Calculated properties

RPBE on rescaled r2SCAN geometries predicts that TiSi2 (Fddd) (with a the shortest axis and c the longest) (remark: not checked against measurements) has a bulk ballistic conductance per area at 300 K (along [10-1]) of 0.576 ×10¹⁵ S/m². GGA-PBEsol gives Pt (Fm3̄m) (remark: not checked against measurements) a bulk ballistic conductance per area at 300 K (along [10-1]) of 2.14 ×10¹⁵ S/m². RPBE on rescaled r2SCAN geometries gives intermetallic CuAl₂ (I4/mcm) (remark: not checked against measurements) a bulk ballistic conductance per area at 300 K (along [001]) of 1.13 ×10¹⁵ S/m². RPBE on rescaled r2SCAN geometries predicts that NbSi2 (P6222) (remark: not checked against measurements) has a bulk ballistic conductance per area at 300 K (along [1-210]) of 0.354 ×10¹⁵ S/m². PBEsol + non-self-consistent spin-orbit coupling on rescaled r2SCAN geometries gives intermetallic IrAl (Pm3̄m) (remark: not checked against measurements) a bulk ballistic conductance per area at 300 K (along [110]) of 0.307 ×10¹⁵ S/m². PBEsol + non-self-consistent spin-orbit coupling on rescaled r2SCAN geometries predicts that Ta (Im-3m) (remark: not checked against measurements) has a bulk ballistic conductance per area at 300 K (along [111]) of 1.81 ×10¹⁵ S/m². r²SCAN predicts that intermetallic RuAl (Pm3̄m) (remark: not checked against measurements) has a bulk ballistic conductance per area at 300 K (along [1-21]) of 1.37 ×10¹⁵ S/m².